With HSE, we obtain for an interstitial Mn atom complexed with substitutional B in elemental silicon (charge +1, spin 5/2, about C3v symmetry, nucleus: Si with 1 B at 2.09 Å and 3 Si at 2.39 Å, 4.3 Å from the atom with the most spin) a local spin population from Voronoi analysis of 0.013 electrons, a s contribution to the site's PAW-sphere spin magnetisation of 0.003 electrons, a Np↑ − Np↓ in the atom's PAW sphere of 0.001 electrons and a d-projected spin magnetization within the atom's PAW sphere of 0.003 electrons.